Computed values

zinc-blende GaP [F-43m], P on Ga's site, charge +1, spin 1/2, about C3v symmetry
functional: PBEsol on HSE06 geometries
net spin on all the Ga atoms: 0.17 electrons
net spin on all the P atoms: 0.83 electrons

magnesia (MgO) [Fm-3m, #225], Ga on the Mg site next to a Mg vacancy, q = 0, S = 1/2, approximate Cs symmetry
functional: PBEsol on HSE06 geometries
remark: HSE06, which gave the structure, may spread the hole too far
net spin on all the Ga atoms: 0.00 electrons
net spin on all the Mg atoms: -0.01 electrons
net spin on all the O atoms: 1.01 electrons

beta-gallium(III) oxide [C2/m, #12], Os on the Ga site, charge +1, spin 1, on the Ga site with 6 O at a mean 2.00 Å, about Cs symmetry
functional: r2SCAN on HSE06 geometries
net spin on all the Ga atoms: 0.04 electrons
net spin on all the O atoms: 0.52 electrons
net spin on all the Os atoms: 1.44 electrons

wurtzite gallium(III) nitride [P6$_{3}$mc, #186], Mg on the Ga site next to Mn on the Ga site, defect charge +1, total spin 1, approximate point group Cs
functional: HSE06
net spin on all the Ga atoms: 0.10 electrons
net spin on all the Mg atoms: 0.00 electrons
net spin on all the Mn atoms: 2.21 electrons
net spin on all the N atoms: -0.31 electrons